Simulation summary

When a two-atom system of uncharged Ca and Ge in free space (lowest-lying state found, unrestricted orbitals) is calculated with scalar-relativistic r²SCAN, the ⟨S²⟩ at 1.1 Å is 0.00, the ⟨S²⟩ at 1.2 Å is 0.00, the ⟨S²⟩ at 1.3 Å is 0.00, the ⟨S²⟩ at 1.4 Å is 0.00, the ⟨S²⟩ at 1.5 Å is 0.00 and the ⟨S²⟩ at 1.6 Å is 0.00.

We ran scalar-relativistic r²SCAN on a two-atom system of uncharged Li and Ar in free space (lowest-lying state found, unrestricted orbitals) and found that its ⟨S²⟩ at 0.6 Å is 0.75, its ⟨S²⟩ at 0.7 Å is 0.75, its ⟨S²⟩ at 0.8 Å is 0.75, its ⟨S²⟩ at 0.9 Å is 0.75, its ⟨S²⟩ at 1 Å is 0.75 and its ⟨S²⟩ at 1.1 Å is 0.75.

We ran scalar-relativistic r²SCAN on a two-atom system of uncharged S and Cd in free space (lowest-lying state found, unrestricted orbitals) and found that its ⟨S²⟩ at 1.2 Å is 0.00, its ⟨S²⟩ at 1.3 Å is 0.00, its ⟨S²⟩ at 1.4 Å is 0.00, its ⟨S²⟩ at 1.5 Å is 0.00, its ⟨S²⟩ at 1.6 Å is 0.00 and its ⟨S²⟩ at 1.8 Å is 0.00.

When a two-atom system of uncharged Li and S in free space (lowest-lying state found, unrestricted orbitals) is calculated with scalar-relativistic r²SCAN, the ⟨S²⟩ at 0.25 Å is 0.75, the ⟨S²⟩ at 0.3 Å is 0.75, the ⟨S²⟩ at 0.35 Å is 0.75, the ⟨S²⟩ at 0.4 Å is 0.75, the ⟨S²⟩ at 0.45 Å is 0.76 and the ⟨S²⟩ at 0.5 Å is 0.76.

When a two-atom system of uncharged Mo and Tl in free space (lowest-lying state found, unrestricted orbitals) is calculated with scalar-relativistic r²SCAN, the ⟨S²⟩ at 1.5 Å is 4.00, the ⟨S²⟩ at 1.6 Å is 3.96, the ⟨S²⟩ at 1.8 Å is 3.96, the ⟨S²⟩ at 2 Å is 8.93, the ⟨S²⟩ at 2.2 Å is 9.03 and the ⟨S²⟩ at 2.4 Å is 9.16.

We ran scalar-relativistic r²SCAN on a two-atom system of uncharged Mn and Sr in free space (lowest-lying state found, unrestricted orbitals) and found that its ⟨S²⟩ at 2 Å is 4.28, its ⟨S²⟩ at 2.2 Å is 4.67, its ⟨S²⟩ at 2.4 Å is 5.02, its ⟨S²⟩ at 2.6 Å is 9.16, its ⟨S²⟩ at 2.8 Å is 9.26 and its ⟨S²⟩ at 3 Å is 9.34.

When a two-atom system of uncharged He and La in free space (lowest-lying state found, unrestricted orbitals) is calculated with scalar-relativistic r²SCAN, the ⟨S²⟩ at 0.1 Å is 1.78, the ⟨S²⟩ at 0.125 Å is 1.27, the ⟨S²⟩ at 0.15 Å is 3.75, the ⟨S²⟩ at 0.2 Å is 3.75, the ⟨S²⟩ at 0.25 Å is 3.75 and the ⟨S²⟩ at 0.3 Å is 3.75.

We ran scalar-relativistic r²SCAN on a two-atom system of uncharged N and Mg in free space (lowest-lying state found, unrestricted orbitals) and found that its ⟨S²⟩ at 1.3 Å is 0.75, its ⟨S²⟩ at 1.4 Å is 1.39, its ⟨S²⟩ at 1.5 Å is 1.37, its ⟨S²⟩ at 1.6 Å is 1.37, its ⟨S²⟩ at 1.8 Å is 1.40 and its ⟨S²⟩ at 2 Å is 3.76.

When a two-atom system of uncharged Al and V in free space (lowest-lying state found, unrestricted orbitals) is calculated with scalar-relativistic r²SCAN, the ⟨S²⟩ at 1 Å is 2.69, the ⟨S²⟩ at 1.1 Å is 2.24, the ⟨S²⟩ at 1.2 Å is 2.13, the ⟨S²⟩ at 1.3 Å is 2.03, the ⟨S²⟩ at 1.4 Å is 2.04 and the ⟨S²⟩ at 1.5 Å is 2.11.

We ran scalar-relativistic r²SCAN on a two-atom system of uncharged Zr and Cs in free space (lowest-lying state found, unrestricted orbitals) and found that its ⟨S²⟩ at 0.35 Å is 0.76, its ⟨S²⟩ at 0.4 Å is 0.76, its ⟨S²⟩ at 0.45 Å is 0.75, its ⟨S²⟩ at 0.5 Å is 8.76, its ⟨S²⟩ at 0.6 Å is 0.76 and its ⟨S²⟩ at 0.7 Å is 0.77.

When a two-atom system of uncharged Cl and Ga in free space (lowest-lying state found, unrestricted orbitals) is calculated with scalar-relativistic r²SCAN, the ⟨S²⟩ at 0.5 Å is 2.01, the ⟨S²⟩ at 0.6 Å is 2.00, the ⟨S²⟩ at 0.7 Å is 0.00, the ⟨S²⟩ at 0.8 Å is 0.00, the ⟨S²⟩ at 0.9 Å is 0.00 and the ⟨S²⟩ at 1 Å is 0.00.

When a two-atom system of uncharged Ni and W in free space (lowest-lying state found, unrestricted orbitals) is calculated with scalar-relativistic r²SCAN, the ⟨S²⟩ at 1.4 Å is 6.03, the ⟨S²⟩ at 1.5 Å is 6.03, the ⟨S²⟩ at 1.6 Å is 6.03, the ⟨S²⟩ at 1.8 Å is 6.04 and the ⟨S²⟩ at 2 Å is 6.10.

When a two-atom system of uncharged Ar and Ca in free space (lowest-lying state found, unrestricted orbitals) is calculated with scalar-relativistic r²SCAN, the ⟨S²⟩ at 0.2 Å is 2.25, the ⟨S²⟩ at 0.25 Å is 2.00, the ⟨S²⟩ at 0.3 Å is 2.00, the ⟨S²⟩ at 0.35 Å is 0.00, the ⟨S²⟩ at 0.4 Å is 0.00 and the ⟨S²⟩ at 0.45 Å is 0.00.

We ran scalar-relativistic r²SCAN on a two-atom system of uncharged H and Ni in free space (lowest-lying state found, unrestricted orbitals) and found that its ⟨S²⟩ at 0.05 Å is 0.75, its ⟨S²⟩ at 0.07 Å is 0.75, its ⟨S²⟩ at 0.1 Å is 0.75, its ⟨S²⟩ at 0.125 Å is 0.75, its ⟨S²⟩ at 0.15 Å is 0.75 and its ⟨S²⟩ at 0.2 Å is 0.75.

We ran scalar-relativistic r²SCAN on an isolated pair of neutral S and Cs atoms (lowest electronic state found, spin-unrestricted) and found that its ⟨S²⟩ at 1.2 Å is 0.75, its ⟨S²⟩ at 1.3 Å is 0.75, its ⟨S²⟩ at 1.4 Å is 0.75, its ⟨S²⟩ at 1.5 Å is 0.75, its ⟨S²⟩ at 1.6 Å is 0.75 and its ⟨S²⟩ at 1.8 Å is 0.75.

When a two-atom system of uncharged Mn and Nb in free space (lowest-lying state found, unrestricted orbitals) is calculated with scalar-relativistic r²SCAN, the ⟨S²⟩ at 0.25 Å is 0.00, the ⟨S²⟩ at 0.3 Å is 2.02, the ⟨S²⟩ at 0.35 Å is 2.02, the ⟨S²⟩ at 0.4 Å is 2.01, the ⟨S²⟩ at 0.45 Å is 2.06 and the ⟨S²⟩ at 0.5 Å is 2.18.

We ran scalar-relativistic r²SCAN on a two-atom system of uncharged Al and Cd in free space (lowest-lying state found, unrestricted orbitals) and found that its ⟨S²⟩ at 1.1 Å is 3.76, its ⟨S²⟩ at 1.2 Å is 3.76, its ⟨S²⟩ at 1.3 Å is 3.76, its ⟨S²⟩ at 1.4 Å is 3.76, its ⟨S²⟩ at 1.5 Å is 3.76 and its ⟨S²⟩ at 1.6 Å is 0.76.

We ran scalar-relativistic r²SCAN on a two-atom system of uncharged Re and Hg in free space (lowest-lying state found, unrestricted orbitals) and found that its ⟨S²⟩ at 2.8 Å is 8.79.

When an isolated pair of neutral P and In atoms (lowest electronic state found, spin-unrestricted) is calculated with scalar-relativistic r²SCAN, the ⟨S²⟩ at 0.25 Å is 0.00, the ⟨S²⟩ at 0.3 Å is 2.01, the ⟨S²⟩ at 0.35 Å is 2.01, the ⟨S²⟩ at 0.4 Å is 2.02, the ⟨S²⟩ at 0.45 Å is 0.00 and the ⟨S²⟩ at 0.5 Å is 0.00.

We ran scalar-relativistic r²SCAN on a two-atom system of uncharged Mn and Os in free space (lowest-lying state found, unrestricted orbitals) and found that its ⟨S²⟩ at 1.3 Å is 3.77, its ⟨S²⟩ at 1.4 Å is 3.77, its ⟨S²⟩ at 1.5 Å is 3.79, its ⟨S²⟩ at 1.6 Å is 3.81, its ⟨S²⟩ at 1.8 Å is 3.94 and its ⟨S²⟩ at 2 Å is 5.49.

We ran scalar-relativistic r²SCAN on a two-atom system of uncharged B and Pb in free space (lowest-lying state found, unrestricted orbitals) and found that its ⟨S²⟩ at 0.5 Å is 0.75, its ⟨S²⟩ at 0.6 Å is 0.76, its ⟨S²⟩ at 0.7 Å is 0.76, its ⟨S²⟩ at 0.8 Å is 0.75, its ⟨S²⟩ at 0.9 Å is 0.75 and its ⟨S²⟩ at 1 Å is 0.75.

When a two-atom system of uncharged He and Kr in free space (lowest-lying state found, unrestricted orbitals) is calculated with scalar-relativistic r²SCAN, the ⟨S²⟩ at 1.3 Å is 0.00, the ⟨S²⟩ at 1.4 Å is 0.00, the ⟨S²⟩ at 1.5 Å is 0.00, the ⟨S²⟩ at 1.6 Å is 0.00, the ⟨S²⟩ at 1.8 Å is 0.00 and the ⟨S²⟩ at 2 Å is 0.00.

When a two-atom system of uncharged H and Hg in free space (lowest-lying state found, unrestricted orbitals) is calculated with scalar-relativistic r²SCAN, the ⟨S²⟩ at 0.3 Å is 0.75, the ⟨S²⟩ at 0.35 Å is 0.75, the ⟨S²⟩ at 0.4 Å is 0.75, the ⟨S²⟩ at 0.45 Å is 0.75, the ⟨S²⟩ at 0.5 Å is 0.75 and the ⟨S²⟩ at 0.6 Å is 0.75.

We ran scalar-relativistic r²SCAN on a two-atom system of uncharged V and Zr in free space (lowest-lying state found, unrestricted orbitals) and found that its ⟨S²⟩ at 0.6 Å is 0.75, its ⟨S²⟩ at 0.7 Å is 0.75, its ⟨S²⟩ at 0.8 Å is 0.76, its ⟨S²⟩ at 0.9 Å is 0.76, its ⟨S²⟩ at 1 Å is 0.75 and its ⟨S²⟩ at 1.1 Å is 0.75.

When an isolated pair of neutral Tl atoms (lowest electronic state found, spin-unrestricted) is calculated with scalar-relativistic r²SCAN, the ⟨S²⟩ at 0.45 Å is 0.00, the ⟨S²⟩ at 0.5 Å is 0.00, the ⟨S²⟩ at 0.6 Å is 3.01, the ⟨S²⟩ at 0.7 Å is 0.00, the ⟨S²⟩ at 0.8 Å is 0.00 and the ⟨S²⟩ at 0.9 Å is 0.00.

We ran scalar-relativistic r²SCAN on a two-atom system of uncharged Pd and Sb in free space (lowest-lying state found, unrestricted orbitals) and found that its ⟨S²⟩ at 0.35 Å is 3.77, its ⟨S²⟩ at 0.4 Å is 3.76, its ⟨S²⟩ at 0.45 Å is 0.77, its ⟨S²⟩ at 0.5 Å is 1.75, its ⟨S²⟩ at 0.6 Å is 0.76 and its ⟨S²⟩ at 0.7 Å is 1.02.

We ran scalar-relativistic r²SCAN on a two-atom system of uncharged Zn and Zr in free space (lowest-lying state found, unrestricted orbitals) and found that its ⟨S²⟩ at 2.2 Å is 6.01, its ⟨S²⟩ at 2.4 Å is 6.01 and its ⟨S²⟩ at 2.6 Å is 6.01.

When a two-atom system of uncharged F and Cu in free space (lowest-lying state found, unrestricted orbitals) is calculated with scalar-relativistic r²SCAN, the ⟨S²⟩ at 0.15 Å is 0.00, the ⟨S²⟩ at 0.2 Å is 0.00, the ⟨S²⟩ at 0.25 Å is 0.00, the ⟨S²⟩ at 0.3 Å is 0.00, the ⟨S²⟩ at 0.35 Å is 0.00 and the ⟨S²⟩ at 0.4 Å is 0.00.

We ran scalar-relativistic r²SCAN on a two-atom system of uncharged H and B in free space (lowest-lying state found, unrestricted orbitals) and found that its ⟨S²⟩ at 0.05 Å is 2.01, its ⟨S²⟩ at 0.07 Å is 2.01, its ⟨S²⟩ at 0.1 Å is 2.01, its ⟨S²⟩ at 0.125 Å is 2.01, its ⟨S²⟩ at 0.15 Å is 2.01 and its ⟨S²⟩ at 0.2 Å is 2.01.

When a two-atom system of uncharged B and Ca in free space (lowest-lying state found, unrestricted orbitals) is calculated with scalar-relativistic r²SCAN, the ⟨S²⟩ at 0.35 Å is 0.75, the ⟨S²⟩ at 0.4 Å is 0.75, the ⟨S²⟩ at 0.45 Å is 0.75, the ⟨S²⟩ at 0.5 Å is 0.75, the ⟨S²⟩ at 0.6 Å is 0.76 and the ⟨S²⟩ at 0.7 Å is 0.75.

When a two-atom system of uncharged Li and Bi in free space (lowest-lying state found, unrestricted orbitals) is calculated with scalar-relativistic r²SCAN, the ⟨S²⟩ at 0.125 Å is 0.00, the ⟨S²⟩ at 0.15 Å is 0.00, the ⟨S²⟩ at 0.2 Å is 0.00, the ⟨S²⟩ at 0.25 Å is 0.00, the ⟨S²⟩ at 0.3 Å is 0.00 and the ⟨S²⟩ at 0.35 Å is 0.00.

When an isolated pair of neutral V and Fe atoms (lowest electronic state found, spin-unrestricted) is calculated with scalar-relativistic r²SCAN, the ⟨S²⟩ at 1.1 Å is 0.76, the ⟨S²⟩ at 1.2 Å is 0.76, the ⟨S²⟩ at 1.3 Å is 0.77, the ⟨S²⟩ at 1.4 Å is 0.90, the ⟨S²⟩ at 1.5 Å is 0.98 and the ⟨S²⟩ at 1.6 Å is 1.59.